Simulation summary

Sr3V2O8 (strontium vanadium oxide) (R-3c)
functional: r2SCAN
density: 4.47 g/cm³
energy above competing phases: -36 meV/atom
cohesive energy: 6.01 eV/atom

LaCo2Al9 intermetallic (P6/mmm)
functional: PBEsol
density: 4.09 g/cm³
energy above competing phases: 2 meV/atom
states at Fermi level: 0.31 per eV per atom

Ti2RuIr (P4/mmm)
functional: r2SCAN
density: 11.04 g/cm³
energy above competing phases: 31 meV/atom
cohesive energy: 6.57 eV/atom
states at Fermi level: 0.67 per eV per atom

Cs2KCu44Ag6 intermetallic (P-3m1)
functional: PBEsol
density: 7.19 g/cm³
energy above competing phases: 41 meV/atom
states at Fermi level: 0.34 per eV per atom

filled skutterudite Co4SnSb12
functional: r2SCAN
density: 7.90 g/cm³
energy above competing phases: 86 meV/atom
cohesive energy: 3.15 eV/atom
states at Fermi level: 0.36 per eV per atom

Os3Zn2B2 (osmium zinc boride) (P63/mmc)
functional: r2SCAN
density: 14.28 g/cm³
energy above competing phases: 92 meV/atom
cohesive energy: 5.76 eV/atom
states at Fermi level: 0.31 per eV per atom

WPt3 (P2/m)
functional: r2SCAN
density: 20.79 g/cm³
energy above competing phases: 114 meV/atom
cohesive energy: 6.42 eV/atom
states at Fermi level: 0.73 per eV per atom

Tl2NbV5O16 (P-1)
functional: r2SCAN
density: 4.63 g/cm³
energy above competing phases: 22 meV/atom
cohesive energy: 5.69 eV/atom

monoclinic TiO
functional: r2SCAN+U
density: 4.77 g/cm³
energy above competing phases: 19 meV/atom
experimental value: density 4.93 g/cm³ (α, monoclinic, theoretical density)

Mg2Ta2W3N8 (magnesium tantalum tungsten nitride) (Cmcm)
functional: r2SCAN
density: 11.48 g/cm³
cohesive energy: 6.51 eV/atom

Ti10Hg2PbB16 (titanium mercury lead boride) (P3m1)
functional: r2SCAN
density: 6.84 g/cm³
energy above competing phases: 24 meV/atom
cohesive energy: 6.08 eV/atom
states at Fermi level: 0.21 per eV per atom

CoTe (P4/nmm)
functional: r2SCAN+rVV10
density: 7.04 g/cm³
energy above competing phases: 149 meV/atom
cohesive energy: 3.74 eV/atom
states at Fermi level: 0.68 per eV per atom
experimental value: CoTe (B8, P63/mmc): density 8.77 g/cm³